Simulation summary

| crystal | space group | case | functional | remark | change in relaxed work of separation per Bi atom (bulk-to-surface segregation energy, negative if embrittling) [eV] | relative shift of the relaxed separation work from the pure-crystal value [%] |
|---|---|---|---|---|---|---|
| Co | P6₃/mmc, #194 | (0001) cleavage through a layer of substitutional Bi on Co sites, Bi coverage 4.78 atoms nm⁻² or 1 per 4 primitive 1×1 cells, no net cell charge, cleavage through a 1.98 Å interlayer gap | RPBE on rescaled PBEsol geometries | the same calculation in PBEsol missed its lab check | -3.64 | -69.9 |